First-principles data

Crystal & Case & Functional & Remark & Isotope shift of the harmonic wavenumber (¹³C in place of ¹²C at the defect's C) [cm-1] \\
\hline
4H-CSi & As$_{\mathrm{Si}}$–C$_{\mathrm{Si}}$ complex, 4H polytype, charge +1, C1 symmetry, local vibrational mode: the 4th highest of 6 found about its light atoms, mostly of atoms other than the defect's C, in a phonon gap & r²SCAN & its lab check passed, but had no case like this; the defect has a further local mode, which wasn't calculated & -2.8 \\